Calculations on Cs<sub>3</sub>GaBi<sub>2</sub> (space group Ibam) with r²SCAN+rVV10 yield a formation energy per atom of -0.48 eV atom⁻¹.
Calculations on Mn22GeC6 (space group P-1) with r2SCAN yield a formation energy per atom of 0.01 eV atom⁻¹.
With r2SCAN, we obtain for Cs<sub>2</sub>Na<sub>3</sub>TlO<sub>4</sub> (space group P2<sub>1</sub>/c) a formation energy per atom of -1.31 eV atom⁻¹.
With r²SCAN+rVV10, we obtain for CdGa2TeSe3 (space group P1) a formation energy per atom of -0.65 eV atom⁻¹.
Calculations on Cs2MnP4O12 (space group P21/c) with r²SCAN+U yield a formation energy per atom of -2.50 eV atom⁻¹.
Calculations on Cr<sub>2</sub>S<sub>2</sub>BrCl (space group Pmm2) with r²SCAN+rVV10 yield a formation energy per atom of -1.18 eV atom⁻¹.
Calculations on Pd<sub>3</sub>Au<sub>4</sub>Zn<sub>4</sub> (space group Immm) with r2SCAN yield a formation energy per atom of -0.36 eV atom⁻¹.
With r2SCAN, we obtain for YPd<sub>2</sub>Al<sub>2</sub> (space group I4/mmm) a formation energy per atom of -0.87 eV atom⁻¹.